formula	space group	theory	formation energy [eV per atom]
Ac3H3I2ClBr3	Cm, no. 8	rVV10	-1.78